Computed values

Formula	Symmetry	System	measured	Theory	Remark	EA [eV]
Sn₂GeSeTe₂	P3m1, No. 156	(112̄0) surface, d_slab = 6.4 Å	-	SCAN	-	4.23
ScInN2	P4/mmm	(110) surface, 11.5 Å film	-	DFT-HSE06	doubtful: the step to a band edge, which was taken from another method's bands, may not hold here	3.52
orthorhombic NaO₄Cl	-	(001) surface, d_slab = 10.7 Å	-	PW91	-	1.64
Ga₆Te₃Se₂S	-	2D sheet	-	r2SCAN+rVV10	doubtful	3.72
stishovite (silica)	P4₂/mnm, No. 136	(100) surface, d_slab = 4.2 Å	SiO2 (phase not stated): electron affinity 0.9 eV	DFT-PBEsol	-	4.29
ordered Si₀.₅Ge₀.₅	P3̄m1, No. 164	(112̄0) surface, 5.9 Å slab, dangling bonds saturated with H	-	HSEsol	-	2.96
zirconium dioxide (ZrO₂)	P4₂/nmc, No. 137	(100) surface, d_slab = 5.4 Å	ZrO2 (phase not stated): electron affinity 2.5 eV	HSE06@PBE	-	1.48
wurtzite AlN	P63mc	(10-10) surface, 13.5 Å film	AlN (wurtzite, P63mc): electron affinity 1.9 eV (298 K)	DFT (LDA)	-	2.92